DFT results

Compound; Space group; Method; CIELAB lightness L*; CIELAB a*; CIELAB b*; CIE 1976 a,b chroma
AlCo2Gd2; Immm, orthorhombic; r2SCAN; 79; 0.00; 2; 2
Ir7Ni2Y3; R-3m, rhombohedral; r2SCAN; 84; 0.00; 3; 3